Q: What does r²SCAN give for ZrGaAlGe (I4̄m2, no. 119)?
A: The volume per atom is 17.2 Å3/atom.